First-principles data

Task: estimate the DFT-LDA result for the (001) surface of Al2Ni [Immm, No. 71] (12.0 Å thick film).
Answer: density of electronic states g(E) within roughly 0.2 eV on either side of the Fermi level 0.514 states/eV per atom

Task: estimate the vdW-DF-C09 result for the (100) surface of gamma''-Ni3Nb [I4/mmm, No. 139] (3.6 Å thick film).
Answer: density of electronic states g(E) within roughly 0.2 eV on either side of the Fermi level 1.450 states/eV per atom

Task: estimate the RPBE result for MnP-type NiSi [Pnma, No. 62].
Answer: density of electronic states g(E) within roughly 0.2 eV on either side of the Fermi level 0.267 states/eV per atom

Q: What does r2SCAN meta-GGA give for the (001) surface of RhLi4H4 [I4/m, No. 87] (4.1 Å thick film)?
A: The density of electronic states g(E) within roughly 0.2 eV on either side of the Fermi level is 0.237 states/eV per atom.

Q: What does r²SCAN+rVV10 give for Nb2TaC3 [P-3m1, No. 164]?
A: The density of electronic states g(E) within roughly 0.2 eV on either side of the Fermi level is 0.316 states/eV per atom.

Task: estimate the DFT-LDA result for the (10-10) surface of Pd2Si [P-62m, No. 189] (5.6 Å thick film) (remark: doubtful).
Answer: density of electronic states g(E) within roughly 0.2 eV on either side of the Fermi level 0.323 states/eV per atom

Q: What does DFT (PBEsol) give for RuNiGe2 [P4/mmm]?
A: The density of electronic states g(E) within roughly 0.2 eV on either side of the Fermi level is 0.498 states/eV per atom.

Q: What does DFT-LDA give for the (111) surface of ZnAl3 [Pm-3m, No. 221] (13.9 Å thick film) (remark: doubtful)?
A: The density of electronic states g(E) within roughly 0.2 eV on either side of the Fermi level is 0.346 states/eV per atom.

Q: What does DFT (PBEsol) give for a (010) thin film of PtIr (around 8 angstroms thick, outermost iridium swapped out for nickel)?
A: The density of electronic states g(E) within roughly 0.2 eV on either side of the Fermi level is 1.431 states/eV per atom, the spin polarisation in the vicinity of the Fermi level is -3.05 % and the maximum local spin moment is 0.398 Bohr magnetons.

Task: estimate the DFT (PBE) result for the (100) surface of D023-Ga3Zr (4.0 Å thick film) (remark: doubtful).
Answer: density of electronic states g(E) within roughly 0.2 eV on either side of the Fermi level 0.556 states/eV per atom

Q: What does DFT (PBE) give for the (010) surface of VTaH [Cm, No. 8] (8.1 Å thick film)?
A: The density of electronic states g(E) within roughly 0.2 eV on either side of the Fermi level is 0.852 states/eV per atom.

Task: estimate the DFT (PBE) result for the (010) surface of Sn5Sb [Cm, No. 8] (12.1 Å thick film) (remark: doubtful).
Answer: density of electronic states g(E) within roughly 0.2 eV on either side of the Fermi level 0.424 states/eV per atom

Q: What does DFT (PBEsol) give for the (110) surface of MoC [F-43m] (4.9 Å film)?
A: The density of electronic states g(E) within roughly 0.2 eV on either side of the Fermi level is 0.386 states/eV per atom.

Q: What does DFT-LDA give for CuO [P42/mmc, No. 131]?
A: The density of electronic states g(E) within roughly 0.2 eV on either side of the Fermi level is 0.529 states/eV per atom and the average v_F is 3.143 10⁵ m/s.

Q: What does DFT (PBEsol) give for the (010) surface of Al3CuNiCo [Amm2, No. 38] (4.1 Å thick film)?
A: The density of electronic states g(E) within roughly 0.2 eV on either side of the Fermi level is 0.578 states/eV per atom.

Q: What does DFT (PBEsol) give for a (0001) thin film of Ru (roughly 8 angstroms thick)?
A: The density of electronic states g(E) within roughly 0.2 eV on either side of the Fermi level is 1.194 states/eV per atom.

Q: What does r2SCAN meta-GGA give for Zr2Hf2CN3 [R3m, No. 160]?
A: The density of electronic states g(E) within roughly 0.2 eV on either side of the Fermi level is 0.275 states/eV per atom.

Q: What does DFT (PBE) give for the (110) surface of Ti2HfN3 [I4/mmm, No. 139] (8.7 Å thick film)?
A: The density of electronic states g(E) within roughly 0.2 eV on either side of the Fermi level is 0.482 states/eV per atom.

Task: estimate the rVV10 result for Zr2CN [R-3m, No. 166].
Answer: density of electronic states g(E) within roughly 0.2 eV on either side of the Fermi level 0.255 states/eV per atom and average v_F 8.049 10⁵ m/s

Q: What does DFT (PBEsol) give for the (100) surface of rutile VO2 (4.5 Å thick film)?
A: The density of electronic states g(E) within roughly 0.2 eV on either side of the Fermi level is 0.398 states/eV per atom, the spin polarisation in the vicinity of the Fermi level is 98.09 % and the maximum local spin moment is 1.001 Bohr magnetons.

Q: What does DFT (PBEsol) give for the (110) surface of Au4V [I4/m, No. 87] (13.6 Å thick film)?
A: The density of electronic states g(E) within roughly 0.2 eV on either side of the Fermi level is 0.986 states/eV per atom, the spin polarisation in the vicinity of the Fermi level is 54.97 % and the maximum local spin moment is 1.914 Bohr magnetons.

Q: What does DFT-LDA give for a (111) thin film of Pt3Ti (roughly 9 angstroms thick)?
A: The density of electronic states g(E) within roughly 0.2 eV on either side of the Fermi level is 0.506 states/eV per atom.

Q: What does r2SCAN meta-GGA give for the (001) surface of MnP-type IrSi (9.4 Å thick film)?
A: The density of electronic states g(E) within roughly 0.2 eV on either side of the Fermi level is 0.490 states/eV per atom.

Q: What does DFT (PBE) give for the (100) surface of HfSi2 [Fddd, No. 70] (5.1 Å thick film)?
A: The density of electronic states g(E) within roughly 0.2 eV on either side of the Fermi level is 0.441 states/eV per atom.